Q: What does TASK give for CO2 phase III (at 6 gigapascals)?
A: The electron effective mass is 1.29 m₀.

Task: estimate the optB88-vdW result for CdFeRh4Al2 in P4/mmm (remark: doubtful: it includes the strain energy of another functional's geometry).
Answer: formation enthalpy -0.54 eV/atom

Q: What does DFT-HSE06 give for TlVF8 in Amm2 (uniaxial strain ∥ [001]: +2%)?
A: The calculated energy band gap is 3.17 eV.

Task: estimate the DFT-r2SCAN result for MgPd4O8 in R-3m (+2.4% shear strain between [11-20] and [1-100]).
Answer: E(ε) − E(0) -16.81 meV/atom and σ_shear -3.350 GPa

Task: estimate the MACE-MPA-0 (machine-learned potential) result for In3AsS3 in Cm.
Answer: polycrystalline shear modulus in the Voigt-Reuss-Hill approximation 12.46 GPa, VRH-averaged elastic modulus E 32.68 GPa, isotropic Poisson ratio (VRH) 0.311, polycrystalline longitudinal sound velocity 3.283 km s⁻¹, transverse acoustic velocity v_T in polycrystalline form 1.718 km s⁻¹ and Debye temperature from elastic constants 186.3 K

Q: What does r2SCAN+rVV10 give for Pb3CdSe4 in R-3m?
A: The cell volume per atom is 27.2 Å^3/atom.

Q: What does PET-OMat-S (machine-learned potential) give for PtPdSb4 in P4/mmm (remark: without LO-TO splitting)?
A: The highest phonon wavenumber at q = 0 (without LO–TO splitting) is 152 cm-1.

Q: What does revTPSS give for CoCu3Al4 in P4/mmm?
A: The net spin moment is 0.07 Bohr magnetons per atom.